compound	case	method	remark	result
clean MgO(100) slab	C atom (bonded to 3 H and Al; one of 2 alike) of intact adsorbed AlMe2Cl, areal coverage of 0.71 per square nanometer	r2SCAN ΔSCF on r2SCAN+rVV10 geometries	not checked against measurements	core-level C 1s binding-energy shift (relative to C bonded to 3 H and Al in gaseous AlMe2Cl) -2.03 eV; initial-state part of the C 1s shift (relative to C bonded to 3 H and Al in gaseous AlMe2Cl) -1.02 eV; final-state (screening) part of the C 1s shift (relative to C bonded to 3 H and Al in gaseous AlMe2Cl) -1.01 eV
InGaZnO4 in a low-density amorphous state at 5.53 g/cm³	O atom (neighbours Ga at 1.84 Å (which has 4 O), Ga at 1.85 Å (4 O), Zn at 2.05 Å (5 O); 3.44 Å from the defect) at an O vacancy (charge 0; the missing O was bonded to 2 In and 1 Ga; nearest metals In at 1.5 Å, In at 2.0 Å, Ga at 2.9 Å, Ga at 3.2 Å and In at 3.2 Å)	r2SCAN with half a core hole	such values missed their lab check; a learned potential made the glass	shift of the onset of the O K-edge absorption (relative to the same atom without the defect) -0.31 eV; shift of the centroid of the O K-edge absorption (relative to the same atom without the defect) -0.05 eV